* rhombohedral ScGaZnO<sub>4</sub> (space group R3m, no. 160), +1.5% biaxial strain in the (0001) plane, other dimensions held: DFT (r2SCAN) ε<sub>s</sub> 15.9
* triclinic Na<sub>2</sub>LiInBr<sub>2</sub>Cl<sub>4</sub> (space group P1, no. 1): DFT (r2SCAN) ε<sub>s</sub> 6.5
* orthorhombic RaMg<sub>2</sub>SeS<sub>2</sub> (space group Immm, no. 71): DFT (PBEsol) ε<sub>s</sub> 14.8
* monoclinic ordered BeCdSe<sub>1.5</sub>S<sub>0.5</sub> (space group Cm, no. 8): DFT (r2SCAN) ε<sub>s</sub> 9.5
* tetragonal TiGeO<sub>4</sub> (space group I-4m2, no. 119), -3.6% biaxial strain in the (110) plane: DFT (PBEsol) ε<sub>s</sub> 17.5
* hexagonal BaZnOTe (space group P6<sub>3</sub>mc, no. 186): DFT (r2SCAN) ε<sub>s</sub> 11.4
* Cs3RbPd2Te4 (space group C2), at 1 GPa: DFT (PBEsol) (remark: doubtful) ε<sub>s</sub> 10.4
* monoclinic CsNaCdO<sub>2</sub> (space group C2/m, no. 12): DFT (PBEsol) (remark: doubtful) ε<sub>s</sub> 14.2